Computed values

HSE06 run on diamond cubic elemental silicon, Te_{Si} defect, ground-state structure at each charge state q finished: elastic dipole P at charge 0, with Pij = P δij (positive for expansion of the host) = 6.4 eV
PBEsol run on CsCl-type ruthenium monoaluminide, Sc_{Al} defect (remark: not checked against measurements) finished: triply degenerate eigenvalue of the elastic dipole tensor (> 0 for dilatation of the crystal) = 7.7 eV